{"formula": "Sc3OS", "sg": "Cmcm", "xc": "DFT (r2SCAN)", "3d-projected local density of states at the Fermi level per eV per scandium atom": 0.60, "2p-projected local density of states at the Fermi level per eV per oxygen atom": 0.052, "3p-projected local density of states at the Fermi level per eV per sulfur atom": 0.053}
{"formula": "spinel Y2MgS4", "xc": "DFT (r2SCAN)", "formation enthalpy [eV per atom]": -2.19}
{"formula": "monoclinic BaSrGeS4", "sg": "P21/m, #11", "xc": "r2SCAN+rVV10 shifted to the HSE06 gap", "E_onset (direct absorption, α = 1/μm) [eV]": 3.65, "computed offset of the absorption onset above the band gap [eV]": 0.11, "E_onset (direct absorption, α = 10/μm) [eV]": 4.46, "direct absorption coefficient at 589 nm [per μm]": 0.00, "ideal solar cell efficiency η (thickness L = 0.5 μm, direct absorption) [%]": 0.6}
{"formula": "tetragonal LaTaNbRu2", "sg": "I-4m2, #119", "xc": "DFT (r2SCAN)", "modulus of rigidity [GPa]": 32.1, "Young's modulus [GPa]": 89.5, "ν": 0.39, "mass density [g/cm3]": 9.79, "incompressibility K [GPa]": 139, "AU": 1.1}